Mg2LaTaO6 [R-3, No. 148], (0001) in-plane biaxial strain of +2%, no out-of-plane cell relaxation / MACE-MPA-0 (machine-learned potential) / energy relative to the unstrained cell 11.72 meV/atom / mean in-plane stress, positive in tension 6.788 GPa
8H-SiC [P63mc], +1.6% biaxial strain in the (10-10) plane, other dimensions held / EDIP (force field) / energy relative to the unstrained cell 9.156 meV/atom / mean in-plane stress, positive in tension 8.672 GPa
Fe2PtNi5 [Pmm2], +2% uniaxial strain along [001] / PET-OMat-S (machine-learned potential) / energy relative to the unstrained cell 2.232 meV/atom / uniaxial stress, positive in tension 3.119 GPa
Co2Ag3Cu [P2/m], +0.75% shear strain between [100] and [010] / EAM (force field) / energy relative to the unstrained cell 0.140 meV/atom / shear stress 0.410 GPa
Sn3Ge3Si4 [Imm2, No. 44], (001) in-plane biaxial strain of +1.5%, no out-of-plane cell relaxation / GFN1-xTB (tight binding) / energy relative to the unstrained cell 5.280 meV/atom / mean in-plane stress, positive in tension 2.131 GPa
InGaMgO4 [R3m, No. 160], (0001) in-plane biaxial strain of +3%, no out-of-plane cell relaxation / PET-OMat-S (machine-learned potential) / energy relative to the unstrained cell 21.25 meV/atom / mean in-plane stress, positive in tension 8.703 GPa
Hg2SSe [P3m1, No. 156], under biaxial strain of -1% in the (0001) plane / DFT-LDA / energy relative to the unstrained cell 1.728 meV/atom / mean in-plane stress, positive in tension -0.915 GPa
Mg2Cd2Se3Te [Cm, No. 8], under biaxial strain of +2.4% in the (001) plane / DFT (PBE) / energy relative to the unstrained cell 5.431 meV/atom / mean in-plane stress, positive in tension 1.215 GPa
Sr2ZrHfO6 [I4/m, No. 87], (110) in-plane biaxial strain of +3%, no out-of-plane cell relaxation / DFT (PBEsol) / energy relative to the unstrained cell 29.13 meV/atom / mean in-plane stress, positive in tension 10.84 GPa
AuInO2 [P6_3/mmc, No. 194], -2.4% uniaxial deformation along [11-20] / PET-OMat-S (machine-learned potential) / energy relative to the unstrained cell 3.093 meV/atom / uniaxial stress, positive in tension -2.704 GPa
InSbOF5 [C2/m, No. 12], shear strain of +4.5% between the [001] and [010] directions / SevenNet-0 (machine-learned potential) / energy relative to the unstrained cell 1.118 meV/atom / shear stress 0.545 GPa
FeCo4 [C2/m, No. 12], +1% uniaxial deformation along [100] / PET-OMat-S (machine-learned potential) / energy relative to the unstrained cell 0.988 meV/atom / uniaxial stress, positive in tension 2.764 GPa